{"formula": "Cs2S", "sg": "Pnma", "case": "(010) surface, 13.2 Å film", "xc": "hybrid DFT (HSE06)", "surface energy [J/m²]": 0.18}
{"formula": "monoclinic Al3Cu4Ir3 (100)", "sg": "P2/m", "case": "t_film = 11.3 Å", "xc": "hybrid DFT (HSE06)", "remark": "doubtful: it includes the strain energy of another functional's geometry", "surface energy [J/m²]": 1.88}
{"formula": "monoclinic ordered Si2Se0.25S0.75", "sg": "Cm", "xc": "r2SCAN+rVV10", "G_VRH [GPa]": 28.92, "Hill-averaged Young's modulus [GPa]": 69.92, "alloy formation enthalpy from the Cmcm parent compounds Si2Se and Si2S [meV/atom]": 0.279, "Poisson's ratio (Hill)": 0.209}
{"formula": "monoclinic Y6Si2PTe3", "sg": "C2/m", "case": "point defect C_i[0], 36-atom supercell", "xc": "HISS", "density of states N(E) averaged over approximately E_F ± 0.4 eV [states/eV per atom]": 0.145}
{"formula": "orthorhombic Cd3S2Se", "sg": "Immm", "case": "point defect Vac_Cd[0] (site 1 of 2), 30-atom supercell", "xc": "DFT (r2SCAN)", "mean radial shift ⟨Δr⟩ of the defect's first neighbours (negative if inward) [Å]": 0.100, "maximum atomic displacement in the host lattice [Å]": 0.149}
{"formula": "tetragonal Au4TiMg", "sg": "P4/mmm", "xc": "MGGAC", "density of states N(E) averaged over approximately E_F ± 0.2 eV [states/eV per atom]": 0.693}
{"formula": "tetragonal CdRaSbF", "sg": "P4/nmm", "case": "point defect Vac_Sb[0], 32-atom supercell", "xc": "hybrid DFT (HSE06)", "calculated maximum bandgap in the neighbourhood of the Fermi energy [eV]": 0.501, "calculated energy gap between occupied and unoccupied states [eV]": 0.000}
{"formula": "monoclinic Al3In4P2As5", "sg": "Cm", "case": "point defect Sn_As (site 1 of 5), substitution level 1/15", "xc": "r2SCAN+rVV10", "energy of substitution [eV]": 2.21}